First-principles data

[r2SCAN meta-GGA] monoclinic La(SO₄)Cl (P2₁/c, no. 14): energy above hull (E_hull) = 0.0 meV per atom, cohesive energy (E_coh) = 5.24 eV atom⁻¹, density = 4.09 g/cm^3